Simulation summary

At the B2GP-PLYP-D3(BJ)//ωB97X-D3(BJ) level, the gas-phase DEA channel Mn(CF₃)(CO)₄ + e⁻ → Mn(CO)₄ + CF₃⁻ (remark: not checked against measurements; a ground state's spin is unsure; spin-contaminated) shows a 0 K thermochemical limit for the reaction of 1.26 eV.
At the LDA on r2SCAN+rVV10 geometries level, a free-standing (101) film of 6 cation layers cut from tetragonal (P42/nmc) Hf0.5Zr0.5O2 (indexed on a 3.6 × 3.6 × 5.2 Å cell, Hf and Zr in alternate planes, with 2 H2O taken up on each face, doped with 2 La for Hf and 1 O vacancy per 45 Å² cell, dopants in the outermost cation layer at the face with the higher vacuum level before doping) (remark: not checked against measurements; includes a lasting rearrangement of the host; sensitive to the arrangement of H) shows a Δ(ΔE_vac) on doping (higher minus lower vacuum-level face of the undoped film) of -0.86 eV.
At the r2SCAN on PBEsol geometries level, random substitution of aluminum by tin in NiAl in Pm-3m, No. 221 (6.1 defects per 100 lattice sites, i.e. 12% of the Al sublattice) shows a DOS at EF of 0.37 states/(eV atom).
At the r2SCAN+rVV10//rev-vdW-DF2 level, Si₂Cl₆* dissociation to SiCl₂SiCl₃* + Cl* on the (112) face of Si-terminated tetragonal MoSi₂ carrying 8.1 CO per nm² (surface cell area 1.24 nm²) (remark: the same calculation in rev-vdW-DF2 missed its lab check on clean surfaces' barriers; the layer has a lower arrangement that the search missed; the surface itself rearranges; the layer rearranges into a lower form than its reference; may include a further rebuilding of the surface; only an estimate, as no saddle converged; the clean surface's value is doubtful; it binds differently on the clean surface) shows a transition-state destabilisation relative to the clean surface, both energies referenced to the gas (positive = less stable) of 1.41 eV.